Simulation summary

At the r2SCAN level, Ru in the Σ = 5 (310) symmetric tilt boundary of fcc Ir, tilt axis [001] (areal solute density 1.07 atoms/nm²) (remark: this method missed its lab check) shows a segregation energy at the most favorable segregation site, referenced to the lowest-energy bulk Ir site (negative means segregation is favorable) of -0.07 eV.